{"formula": "RhCuTe4", "sg": "P2/m", "xc": "HSEsol", "Debye temperature from elastic constants [K]": 229.4}
{"formula": "gupeiite (triiron silicide)", "case": "-1.2% [110] uniaxial strain", "xc": "DFT-r2SCAN", "lowest Γ-point phonon frequency excluding acoustic modes (imaginary reported as negative) [1/cm]": 236.9}